Compound & System & Theory & Remark & H dissociation energy to interstitial H 5.8 Å into a-InGaZn$_4$O$_7$, E$_F$ at mid-gap of a-InGaZn$_4$O$_7$ [eV] \\
\hline
N on O's site with added H near the interface of amorphous HfO2 on amorphous InGaZn4O7 & 0.5 Å into the amorphous InGaZn4O7 from interface 1 & DFT (r2SCAN) & one site in one model; the passivant doesn't stay bonded at the defect; its depth differs with its charge; not checked against measurements & 1.00 \\